Computed values

When holes in CuGa2AsS2 [I-4m2] is calculated with HSE06+SOC, the Seebeck coefficient at 300 K (doping 1e+18 per cm³) is 498 μV/K, the Seebeck coefficient at 300 K (doping 1e+19 per cm³) is 306 μV/K, the Seebeck coefficient at 300 K (doping 1e+20 per cm³) is 151 μV/K and the Seebeck coefficient at 300 K (doping 1e+21 per cm³) is 55 μV/K.